First-principles data

| Crystal | Space group | expt. | Theory | Remark | Formation enthalpy [eV/atom] |
|---|---|---|---|---|---|
| V₂SeS | P6̄m2 | - | PET-OMat-S (machine-learned potential) | - | -0.7 |
| GeInSb₃Te₇ | P3m1 | - | GGA-PBEsol | doubtful: it includes the strain energy of another functional's geometry | -0.1 |
| HfZr₂TiO₈ | C222 | - | GGA-PBE | doubtful: it includes the strain energy of another functional's geometry | -3.4 |
| Os₂FeSn | Fm3̄m | - | GGA-PBEsol | - | 0.4 |
| Fe₂SSe | P4mm | - | PET-OMat-S (machine-learned potential) | doubtful: it includes the strain energy of another functional's geometry | -0.4 |
| NbTiN2 | P-6m2 | - | r²SCAN | - | -1.5 |
| InSb3Se3Te3 | R3m | - | rev-vdW-DF2 | - | -0.3 |
| Pt₃NiGeSi₃ | Pm | - | GGA-PBE | - | -0.6 |
| HfGeZr₂Se₈ | P4̄2m | - | SevenNet-l3i5 (machine-learned potential) | - | -0.9 |
| Ga₂AlAsSb₂ | P3m1 | - | SevenNet-l3i5 (machine-learned potential) | - | -0.2 |
| cobalt disilicide | P6/mmm | CoSi2 (Fm-3m): formation enthalpy = -102.9 kJ/mol | MACE-MPA-0 (machine-learned potential) | - | 0.3 |
| PbSbO3 | Pm-3m | - | SevenNet-l3i5 (machine-learned potential) | - | -1.1 |